DFT results

| crystal | space group | case | theory | lattice constant a [Å] | lattice constant c [Å] | density [g/cm³] | mean distance to the nearest neighbour [Å] | shortest distance from Co to its first shell of neighbours [Å] | longest distance from Co to its first shell of neighbours [Å] |
|---|---|---|---|---|---|---|---|---|---|
| Co5Ga4Al | No. 123 | uniaxial [110] strain of +1.5% | DFT-r2SCAN | 2.862 | 14.09 | 8.646 | 2.451 | 2.447 | 2.483 |